Within DFT (LDA), K2NiCl4 in P4/mmm is found to have a V/N of 25.3 Å³/atom.
Within r²SCAN+D3(BJ)-ATM, LiZnInSe3 in P1 is found to have a V/N of 24.6 Å³/atom.
ZnSiBi2 in I-42d was studied in DFT (r2SCAN), where its average DOS within approximately ±0.2 eV of the Fermi level equals 0.021 states/eV per atom.
Within DFT (PBEsol), Cu2HgSiSTe2Se in Cm is found to have a V/N of 23.8 Å³/atom.